Computed values

According to LAK + a wind-force scattering model, the jump of one host Al atom into a neighboring Al vacancy in Os2Al3 [I4/mmm] (2.78 Å jump with fractional vector 0, 0, 0.2, from the 2a Al site to the 4e Al site) (remark: the same calculation in r2SCAN missed its lab check; its sign is often wrong in transition metals) has a wind effective valence times resistivity, K, with the current parallel to the atomic jump (negative sign for a wind force along the electron flow) of -137 μΩ cm.
At the RPBE + a wind-force scattering model level, the hop of a host Lu atom into an adjacent Lu vacancy in lutetium monosilicide (LuSi) [Cmcm, no. 63] (migration path of 3.43 Å, initial-to-final site vector (0, -0.28, -0.5) in crystal coordinates) (remark: the same calculation in r2SCAN missed its lab check; its sign is often wrong in transition metals) shows a wind effective valence times resistivity, K, with the current parallel to the atomic jump (negative sign for a wind force along the electron flow) of -119 μΩ cm.